## Co4AlGa2Ge in Pmmm
PET-OMat-S (machine-learned potential) results
mean atomic volume: 12.0 Å³/atom